Computed values

ordered CdS$_{0.75}$Se$_{0.25}$ [Pm] was studied in DFT-PBEsol, where its average of the 4 shortest interatomic distances from the Cd site equals 2.552 Å.